FePSe₃ (space group R3̄) (-3.6% biaxial strain parallel to (0001), zero out-of-plane strain) was studied in PBE+D3(BJ) (remark: doubtful), where its mean nearest-neighbour (NN) spacing equals 2.262 Å, its smallest first-neighbour distance of phosphorus equals 2.155 Å and its first-shell P bond distance (max.) equals 2.271 Å.

A sheet of GaN was studied in LDA, where its mean nearest-neighbour (NN) spacing equals 1.823 Å, its height difference Δz between the highest and lowest atoms equals 0.000 Å, its cell length a equals 3.158 Å and its average distance from the Ga site to its 3 nearest neighbors equals 1.823 Å.